Simulation summary

Crystal; Space group; Case; Functional; Remark; Result
Hf5Ge3; #193; (0001) surface plane; r2SCAN; on the Hf side of (0001), next to Hf; "Ea(H2O* dissociation, r2SCAN) 0.09 eV; E_ads(dissociated H2O, adjacent fragments, r2SCAN) -3.33 eV; r2SCAN transition-state energy for H2O dissociation -0.947 eV"
lanthanum digermanide (LaGe2); #65; (111) surface plane; r2SCAN; on the first side of (111), O next to La, H to Ge and La; "Ea(H2O* dissociation, r2SCAN) 0.59 eV; E_ads(dissociated H2O, adjacent fragments, r2SCAN) -0.83 eV; r2SCAN transition-state energy for H2O dissociation -0.342 eV"
Pt5Sn2; #123; (112) surface plane; r2SCAN; on (112), nearest to Pt; "Ea(H2O* dissociation, r2SCAN) 0.76 eV; Ea(H2O(g) dissociative adsorption, r2SCAN) 0.42 eV; E_ads(dissociated H2O, adjacent fragments, r2SCAN) 0.08 eV; r2SCAN transition-state energy for H2O dissociation 0.42 eV"
Zr2Ni2Si3; #63; (010) surface plane; r2SCAN; on (010), O next to Zr, H to Si and Zr; "Ea(H2O* dissociation, r2SCAN) 0.65 eV; E_ads(dissociated H2O, adjacent fragments, r2SCAN) -1.17 eV; r2SCAN transition-state energy for H2O dissociation -0.299 eV"
Fe2Ni; #63; (131) surface plane; r2SCAN; on (131), O next to Fe, H to Fe and Ni; "Ea(H2O* dissociation, r2SCAN) 0.77 eV; Ea(H2O(g) dissociative adsorption, r2SCAN) 0.15 eV; E_ads(dissociated H2O, adjacent fragments, r2SCAN) -1.31 eV; r2SCAN transition-state energy for H2O dissociation 0.15 eV"
ordered Hf0.5Zr0.5C; #166; (10-14) surface plane; r2SCAN; on (10−14), O next to Hf, H to C and Hf; "Ea(H2O* dissociation, r2SCAN) 0.29 eV; r2SCAN transition-state energy for H2O dissociation -0.41 eV"
Mo2CoB2; #71; (112) surface plane; r2SCAN; on (112), nearest to Co and Mo; "Ea(H2O* dissociation, r2SCAN) 0.62 eV; r2SCAN transition-state energy for H2O dissociation -0.208 eV"
stannite Cu2HgSnSe4; -; (001) surface plane; r2SCAN; on (001), O next to Cu, H to Se; "Ea(H2O* dissociation, r2SCAN) 1.84 eV; Ea(H2O(g) dissociative adsorption, r2SCAN) 1.48 eV; E_ads(dissociated H2O, adjacent fragments, r2SCAN) 1.37 eV; r2SCAN transition-state energy for H2O dissociation 1.484 eV"
Nb7B6C3; #65; (010) surface plane; r2SCAN; on the second side of (010), O next to Nb, H to C and Nb; "Ea(H2O* dissociation, r2SCAN) 0.51 eV; r2SCAN transition-state energy for H2O dissociation -0.297 eV"
Zr4BN2; #63; (023) surface plane; r2SCAN; on (023), O nearest to Zr, H to B; "Ea(H2O* dissociation, r2SCAN) 0.11 eV; r2SCAN transition-state energy for H2O dissociation -1.20 eV"
CaPtIn; #62; (210) surface plane; r2SCAN; on (210), O next to Ca, H to Ca and Pt; "Ea(H2O* dissociation, r2SCAN) 0.17 eV; r2SCAN transition-state energy for H2O dissociation -0.677 eV"
Hf4C3; #12; (001) surface plane; r2SCAN; on (001), next to Hf; "Ea(H2O* dissociation, r2SCAN) 0.05 eV; r2SCAN transition-state energy for H2O dissociation -1.029 eV"